| Crystal | Symmetry | Functional | Remark | Result |
|---|---|---|---|---|
| SrCa2Zn5Ga4 | C2 | PBEsol | - | mean separation ⟨d⟩ between zinc and its 6 closest neighbors 2.677 Å; mean separation ⟨d⟩ between gallium and its 6 closest neighbors 2.716 Å |
| Zn3Cd2S3Se2 | Immm | r²SCAN | - | mean separation ⟨d⟩ between zinc and its 6 closest neighbors 2.646 Å |
| Cs2MgZnTl2F8 | Amm2 | HSE06 | - | mean separation ⟨d⟩ between zinc and its 6 closest neighbors 2.076 Å |
| ZnHgPb8Se8Te2 | Amm2 | r²SCAN | - | mean separation ⟨d⟩ between zinc and its 6 closest neighbors 2.934 Å |
| MgZnAl4O8 | Amm2 | PBEsol | - | mean separation ⟨d⟩ between zinc and its 6 closest neighbors 2.158 Å |
| Mg2ZnNiO4 | Cmmm | HSE06 | not the ground state | mean separation ⟨d⟩ between zinc and its 6 closest neighbors 2.118 Å |